Crystal; Symmetry; Case; Functional; Calculated surface band gap [eV]
O8SiSn6; P6_3mc; (10-10) slab, Sn-terminated, with O beneath; r²SCAN; 1.82
cubic BaSnO3; Pm-3m; (210) surface, ending in half a plane of BaO over SnO2; r²SCAN; 1.43
CaGe4O9; C2; (100) surface, ending in O over Ge (out of GeO), O (out of GeO) and O; r²SCAN; 2.89
KYW2O8 (potassium yttrium double tungstate); C2/c; (001) slab, O-terminated, with O and O beneath; r²SCAN; 3.68